Calculations on TlInZr2O6 (Amm2) with GGA-PBE yield a ΔHf of -2.3 eV atom⁻¹.
Calculations on KPtS6I (P-31m, no. 162) with PET-OMat-S (machine-learned potential) yield a ΔHf of 0.1 eV atom⁻¹.